DFT results

ZnSc2S2Se2 (No. 35) was studied in PBE, where its electron band mass equals 0.40 m_e.
Within MACE-MPA-0 (machine-learned potential), calcium tungsten oxide (CaWO4) (No. 88) (-3% biaxial strain parallel to (001), zero out-of-plane strain) is found to have a total energy per atom referenced to zero strain of 16.28 meV per atom and a direction-averaged in-plane stress σip (positive for tension) of -7.045 GPa.
MgCdZnO3 (No. 156) (ε_biax = -2% in the (11-20) plane) was studied in HSE06@PBE, where its calculated band gap Eg equals 2.81 eV.
Within PBE, ordered Sn1.5Ge0.5C (No. 156) (P = 12 GPa) is found to have a DOS near EF (about ±0.4 eV) of 0.173 states/eV per atom.
GeSc2Te4 (No. 166) was studied in r2SCAN+rVV10, where its formation energy equals -0.98 eV atom⁻¹.
Within PET-MAD-S 1.6+D3(BJ) (machine-learned potential), a nanosheet of Hg3Pb2SiCl18 is found to have a formation energy of -0.87 eV atom⁻¹.
SnMgGe2N4 (Cm) was studied in LDA, where its formation energy equals -0.44 eV atom⁻¹.
When AlAs (zincblende, F-43m) is measured, the smallest direct gap is 3.14 eV (300 K, transmission). Within PBE, wurtzite AlAs (P63mc) is found to have a calculated min. direct gap of 1.694 eV.